Calculated properties

PET-MAD-S 1.6+D3(BJ) (machine-learned potential) gives MgCdHgTe3 in C222_1 (remark: without LO-TO splitting) a top zone-centre optical mode of 264 cm-1.